First-principles data

The recoil ejection of Cl from the surface of clean Cu(100) + 3.9 Cl/nm² (outermost surface Cl, 4-fold coordinated to Cu, kicked straight out along the normal, lateral cell area 1.01 nm², 0 K) was studied in r²SCAN, where its mean length of its Cl-Cu bonds to the surface (before the kick) equals 2.46 Å, its pre-kick Bader charge of the kicked Cl equals -0.56 e and its pre-recoil average Bader net charge of the copper atoms bonded to it equals 0.12 e.